DFT results

CoCp(CO)2 adsorbed on α-quartz SiO2(0001) with 9.7 geminal silanols per nm², non-dissociative adsorption, θ = 0.70 nm⁻² by r2SCAN+rVV10 => d_min(Co_ads···O_surf), nonbonded 3.40 Å, largest change in Co-C bond length on adsorption 0.043 Å, largest adsorption-induced change in C-C bond length 0.025 Å